Simulation summary

| compound | system | theory | remark | dTS(Mo–F) of the bond formed in the reaction [Å] | dTS(Cl–Al) of the bond formed in the reaction [Å] | dTS(Mo–Cl) of the bond cleaved in the reaction [Å] | dTS(F–Al) of the bond cleaved in the reaction [Å] | lower bound on the imaginary frequency of the transition state [cm⁻¹] | zero-point energy correction to the transition-state energy relative to the separated reactants [eV] |
|---|---|---|---|---|---|---|---|---|---|
| F-terminated amorphous Al2O3 (7.2 F nm⁻²) | reaction F* + MoOCl4 → Cl* + MoOFCl3, 1.11 nm² cell | r2SCAN+rVV10 | one patch of a glass that a learned potential made; the slab has a lower form | 2.07 | 2.21 | 3.27 | 1.85 | 78 | 0.03 |